Simulation summary

compound & symmetry & case & functional & remark & result \\
\hline
C-type O3Y2 & - & N–H defect pair (N(O)–H(i)), charge 0, C1 symmetry, local vibrational mode: the highest of 3, mainly a stretch of N-H & RPBE at r2SCAN's lattice & - & vibrational frequency in the harmonic approximation 3213 cm^-1 \\
gaseous Ru(O)H & - & name: hydridooxoruthenium & G0W0@ωB97X-D3(BJ)//ωB97X-D3(BJ) & not checked against measurements & electron binding energy of occupied level 13, numbered downward from the highest with degenerate levels taken together 28.6 eV \\
gadolinium-doped ZrO2, antipolar orthorhombic phase (Pbca), 12.5% of cation sites doped, 3.12% of oxygen sites vacant as compensation & - & polar-phase (001) in-plane lattice, ε∥ = -2%, this phase in its lowest-energy epitaxial orientation, single quasirandom Zr28Gd4O62 supercell & LDA & not checked against measurements & energy relative to the monoclinic film -33.8 meV per formula unit \\
dissociation of adsorbed AlClF into AlF* and Cl* on Al-terminated NiAl(100) & - & - & RPBE//rev-vdW-DF2 & - & forward activation barrier from the adsorbed reactant 0.28 eV \\
Mo & Im-3m & Ru_Mo-H_i pair, 1.75 Å pair in a 108-site cell, 2 host atoms common to both first shells, H–Mo coordination number 3 & PBEsol on rescaled r2SCAN geometries & not checked against measurements & binding energy (positive for attraction) 0.126 eV \\
fluorinated monoclinic HfO2(001), with 7.6 bridging F per nm², then modified (O replaced by 2 F: 0.9 per nm²) & - & recoil ejection of HfF3 from the surface, kick along the outward normal to the group HfF3 as a whole with ligands that it shared with its neighbours, which has 4 Hf-O and 3 F-Hf bonds to the surface and whose Hf lies 2.30 Å below the highest atom, 1.06 nm² cell at 0 K & r2SCAN & on a coarse k-mesh that may miss the band edges & calculated energy gap of the slab prior to the recoil event 4.77 eV \\
4H-CSi & - & Os incorporated on the Si sublattice (Os(Si)), 4H polytype, charge -1, spin 1/2, on the hexagonal site of Si, about Cs symmetry, nucleus: Si with 4 C at 1.87 to 1.90 Å, 3.09 Å from the atom with the most spin & PBEsol on HSE06 geometries & - & ∫(ρ↑ − ρ↓) dV over the atom's Voronoi cell 0.031 electrons \\
aqueous cleavage of the Sn-O bond of Sn(OH)3-OGa(OH)2(H2O) (a cluster model of an oxide of In, Ga, Zn or Sn, such as IGZO or ITO) by water & - & +3 explicit H2O, pure H2O, hydrolysis & r2SCAN-D4/SMD//B3LYP-D4 & this method missed its lab check; the change with temperature is unreliable; the metal has fewer neighbors than in many solids, so may react far more easily than its film; the metal may hold too few waters; ωB97M-V's barriers on metals are below measured ones; forms with a further bridge, which can be much lower, were left out & log10 of the Eyring rate constant per bond (s⁻¹) in pure water at 80 °C 4.9; log10 of the Eyring rate constant per bond (s⁻¹) in pure water at 160 °C 6.3 \\
HfO4Zr & Pc & Ti incorporated on the Hf sublattice (Ti(Hf)), net magnetization 2 μB (q = +2), 1 μB (q = +1) & DD-r2SCAN & the same atoms are lower as another defect & total mass-weighted distortion ΔQ (+2/+1) 2.92 amu^½ Å; largest atom displacement on changing charge state, +2/+1 0.19 angstrom \\
α-cristobalite SiO2(101) with 4.9 single silanols per nm² & - & band of the Si-O stretch of OH bonded to Si (mixed with the bend of OH bonded to Si; motion of the slab's own bonds; the 3rd highest in wavenumber of 3 such; one mode per cell) at the reacting site after the step O-H* + SiPh(OMe)3 → O-SiPh(OMe)2* + MeOH, 1.6 nm² cell & r2SCAN+rVV10 & not checked against measurements; the product may have lower forms & infrared intensity per cell for polarization perpendicular to the surface 34 km/mol \\
β-Si3N4 (0001) with surface densities of 6.0 nm⁻² for NH2 and 6.0 nm⁻² for NH & - & F atom (in ClF, which has no bond to the surface; bonded to Cl; accepting an H bond from N) of reacted ClF3 (split into ClF2 (with no bond to the surface) and F (on N)), areal coverage of 0.67 per square nanometer & HSE06 ΔSCF on r2SCAN+rVV10 geometries & not checked against measurements; other products may be lower; less sure, as electrons probably drifted into a level that the hole pulls down & F 1s core-electron binding-energy shift relative to molecular ClF3 in the gas phase, F bound to Cl, mean over 3 atoms -4.71 eV \\
slab model of the orthorhombic Pca21 ZrO2 (001) surface (free-standing, 6 cation layers) & - & polar axis along c, 1×2 supercell, positive face with 2 added OH⁻ and negative face with 2 added H⁺, 1 substitutional Nb on Zr and 1 substitutional N on O per 53 Å² cell, dopants in the outermost cation plane on the positive side & r2SCAN+rVV10 & not checked against measurements; includes a lasting rearrangement of the host; sensitive to the arrangement of H & vacuum-level step change ΔΔE_vac (doped minus undoped, positive minus negative side of the polarisation) -0.17 eV \\
CCHCCH(O)CH2CH2CC adsorbed on the Ir(100) surface & - & - & rev-vdW-DF2 & this method missed its lab check & formation energy E_f with respect to gaseous CH4, H2O and H2 7.01 eV \\
H-decorated P_Si near the interface of a HfO2/SiO2 stack on Si0.75Ge0.25(001) strained to the Si lattice & - & 3.1 Å deep in Si0.75Ge0.25, from interface 1 at its top (001) face bordering SiO2 & r2SCAN & one site in one model; one charge is only metastable; the passivant doesn't stay bonded at the defect; the same calculation in HSE06 missed its lab check & (+2/+1) charge transition level above the VBM of Si0.75Ge0.25 -0.09 eV \\
a-SrTiO3 & - & reaction Sr-O + NH3 → Sr-NH2 + H-O of one molecule with one Sr-O bond, single 2.41 Å bond chosen for low ETS, 7 O around the attacked Sr, 2 Ti and 1 Sr around the leaving O, whose other bonds make 106° and 159° with this one & r2SCAN on r2SCAN+rVV10 geometries & barely checked against measurements; a learned potential made the glass; other bonds change too; probably about 0.2 eV too low, to judge by coupled cluster on molecules; the search is unsure in glasses with a metal; the attacked bond doesn't fully break & reaction barrier measured from the free molecule and the empty glass 0.71 eV \\
Zr-doped wurtzite AlN with Zr on 6.25% of cation sites and charge-compensating vacancies on 2.08% of cation sites & - & (0001) film, -2% biaxial strain, Al44Zr3N48 SQS cell, homogeneous polarization switching via the h-BN-like structure & HSE06 on r2SCAN+rVV10 geometries & not checked against measurements & ferroelectric switching energy barrier 467.2 meV per formula unit \\
anatase TiO2 (I41/amd) with Ta/(Ta+Ti) = 1.56% (4.6×10²⁰ cm⁻³) & - & neutral dopants in a periodic supercell, undoped r2SCAN lattice parameters, without SOC & TASK on r2SCAN geometries & not checked against measurements & ratio of doped to pristine band group velocity at the Fermi level, with supercell folding corrected for 1; Bloch character of the unfolded band at the Fermi energy 99 %; projection of the band onto Ta atoms at the Fermi surface 0.4 %; wavefunction weight of the undoped band on the replaced atom at kF 1.5 % \\
amorphous In-Zn oxide (In:Zn = 1:5) & - & O atom (bonded to 1 In and 3 Zn; 3.94 Å from the defect) at an O vacancy holding one H (charge +1; as H on metal; the missing O was bonded to 1 In and 3 Zn; nearest metals Zn at 2.1 Å, Zn at 2.2 Å, Zn at 2.4 Å, In at 2.4 Å and Zn at 3.1 Å) & r2SCAN & such values missed their lab check; a learned potential made the glass; the sign means little, as η is near 1 & ¹⁷O NMR quadrupolar coupling parameter C_Q 2.80 MHz; asymmetry parameter η of the electric field gradient tensor 0.94 \\
gas-phase dissociative electron attachment e⁻ + Hf(OMe)4(PMe3) → Hf(OMe)3(PMe3) + OCH3⁻ & - & - & ωB97M-V//ωB97X-D3(BJ) & not checked against measurements & thermochemical onset at 0 K 3.57 eV \\
an adlayer of atomic Al on Al/Cu-terminated θ-CuAl2(101) & - & 1.41 nm² cell & optB88-vdW//rev-vdW-DF2 & not checked against measurements; at best metastable in rev-vdW-DF2 & mean formation energy per adsorbate at 17.1 per nm², against Al(s) 0.01 eV \\
[Al(C6H15NO3)(H2O)5]³⁺ dissolved in water & - & octahedral, singlet, ligand bound by 1 alcohol O, protonated at alcohol O ×2 and amine N; ligand, in any protonation state: triethanolamine & B3LYP-D4/C-PCM with no outer waters & - & bond length from Al to the ligand's alcohol O 1.769 angstrom; shortest bond distance between aluminum and an aqua ligand 1.901 angstrom; maximum Al–O(water) bond length 1.968 angstrom \\
OH-terminated amorphous InGaZnO4 (6.9 OH nm⁻²) & - & band of the O-H stretch of weakly hydrogen-bonded OH bonded to In and Zn (one mode per cell) at the reacting site after the step O-H* + O-SiH2(NHtBu)* → (O)2SiH2* + tBuNH2 (earlier: SiH2(NHtBu)2 binds at O-H and loses NHtBu as tBuNH2), lateral cell size 1.2 nm² & PBEsol & one small patch, and a learned potential made the glass; the product may have lower forms & d_avg of the bonds involved in the stretching mode 0.983 angstrom \\
pristine (10-10)-oriented slab of wurtzite-phase ZnO & - & surface Zn atom (bonded to 3 O, and to Cl of the adsorbate; level with the adsorbate-free surface's top heavy atom; one of 2 alike) beside intact adsorbed HfCl4, areal coverage of 0.75 per square nanometer & HSE06 ΔSCF on r2SCAN+rVV10 geometries & its lab check passed, but had no case like this & Zn 2p3/2 BE shift from the substrate signal 0.36 eV \\
a-HfAl2O5 & - & reaction Hf-O + NH3 → Hf-NH2 + H-O of one molecule with one Hf-O bond, at one 3.89 Å bond picked for a low transition state, with the attacked Hf bonded to 6 O, and the leaving O to 1 Al and 2 Hf at angles of 64°, 67° and 134° to the bond, in the product & r2SCAN+rVV10 & a learned potential made the glass; other bonds change too; the attacked bond doesn't fully break & distance of the departing oxygen atom from the attacked hafnium atom 4.03 angstrom; interatomic distance from the attacked Hf center to the N of the reacting molecule 2.21 angstrom; separation of the migrating hydrogen from the molecule-derived nitrogen 3.45 angstrom; internuclear distance r from the migrating H to the leaving-group O 0.99 angstrom \\
Ta & Im-3m & P trapped at a vacancy, P next to 14 Ta & PBEsol on rescaled r2SCAN geometries & not checked against measurements & interstitial P–vacancy binding energy without zero-point correction (positive = attractive) 4.21 eV; zero-point-corrected vacancy binding energy E_bind of interstitial P (ZPE from r2SCAN, positive when binding is favorable) 4.27 eV \\
cubic Sc2O3 & Ia-3 & F on O's site, net spin 0 μB at charge +1 and 1 μB at charge 0 & r2SCAN & from an extrapolated curve; such values missed their lab check & Franck–Condon energy EFC in final charge state 0, from the ground-state geometry of initial charge state +1 1.06 eV; HR factor, q = 0, starting at the q = +1 geometry 24 \\
amorphous In-Ga-Zn-O (In:Ga:Zn = 4:1:1) & - & O atom (bonded to 3 In; 2.67 Å from the defect) at an O vacancy holding one H (charge +1; as H on metal; the missing O was bonded to 2 In, 1 Ga and 1 Zn; nearest metals Ga at 1.9 Å, In at 2.3 Å, Zn at 2.5 Å, In at 2.7 Å and In at 3.9 Å) & r2SCAN & such values missed their lab check; a learned potential made the glass & ¹⁷O NMR quadrupolar coupling parameter C_Q 5.29 MHz; asymmetry parameter η of the electric field gradient tensor 0.30 \\
a-SiOCN (11 at.% H, Si40O40N18C10H14 supercell) & - & reaction Si-O + CH3OH → Si-OCH3 + H-O of one molecule with one Si-O bond, at one 1.68 Å bond picked for a low product, with the attacked Si bonded to 2 O, 1 N and 1 C, and the leaving O to 2 Si at an angle of 153° to the bond & transition-state theory on r2SCAN+rVV10 & not checked against measurements; the glass is a bond-switching model; no tunnelling or back reaction & pre-exponential factor including the ZPE term at 25 °C (log10 of the value in s⁻¹) 12.3; common logarithm of the rate constant in s⁻¹ at T = 400 °C, given a molecule neighboring the bond 0.9; base-10 logarithm of the per-bond reaction rate in s⁻¹ under equilibrium with the gas phase (p = 1 bar, T = 400 °C) -1.1; pre-exponential factor including the ZPE term at 400 °C (log10 of the value in s⁻¹) 11.8; common logarithm of the rate constant in s⁻¹ at T = 900 °C, given a molecule neighboring the bond 5.4; base-10 logarithm of the per-bond reaction rate in s⁻¹ under equilibrium with the gas phase (p = 1 bar, T = 900 °C) 1.4 \\
aqueous cleavage of the Sn-O bond of Sn(CH3)(OH)2-OSn(OH)2CH3 (a cluster model of a tin-oxo resist) by water & - & +3 explicit H2O, pure H2O, hydrolysis & PBE0-D3(BJ)/SMD//B3LYP-D4 & this method missed its lab check; the metal has fewer neighbors than in many solids, so may react far more easily than its film; the metal may hold too few waters; ωB97M-V's barriers on metals are below measured ones; forms with a further bridge, which can be much lower, were left out & effective activation Gibbs energy at 25 °C (maximum rise above the lowest preceding minimum, reactants included) 22.6 kJ mol⁻¹; log10 of the Eyring rate constant per bond (s⁻¹) in pure water at 25 °C 8.8 \\
near-interface V_As in a pseudomorphic In0.5Ga0.5As/InP(001) heterostructure & - & 3.7 Å into In0.5Ga0.5As from interface no. 1, site having 2 Ga and 2 In atoms as bonding partners & HSE06 & one site in one model; not converged with the cell's size; this method missed its lab check & effective correlation energy U_eff at charge state 0 -0.11 eV; effective correlation energy U_eff at charge state -1 0.50 eV \\
Mo(110)–monoclinic HfO2(010)–Mo(110) junction with O added at an areal density of 5.6 nm⁻² & - & O atom (bonded to 1 Hf at 2.10 Å and 3 Mo at 2.11 to 2.29 Å; 2.2 Å from the defect's centre; 1.5 Å into the monoclinic HfO2(010) from the electrode's outer plane) at an O vacancy (1.7 Å into the monoclinic HfO2(010) from the electrode's outer plane) in a stack & LAK ΔSCF on r2SCAN geometries & atoms' shifts narrowly missed their lab check; one small model of the interface; the oxide's binding energies are probably too high & O 1s core-electron binding energy (CEBE) from the Fermi level, with one-line calibration to experiment 530.62 eV \\
amorphous In-Ga-Zn oxide (In:Ga:Zn = 4:2:3) & - & O atom (bonded to 1 In, 1 Ga and 1 Zn; 3.02 Å from the defect) at interstitial H (charge -1; as H on metal; nearest metals Zn at 1.6 Å, In at 2.0 Å, Zn at 2.7 Å, Zn at 2.8 Å and Zn at 3.1 Å) & LAK on r2SCAN geometries & such values missed their lab check; a learned potential made the glass; usually not the lowest form at this charge; includes a lasting rearrangement of the glass & ¹⁷O NMR quadrupolar coupling parameter C_Q 4.89 MHz \\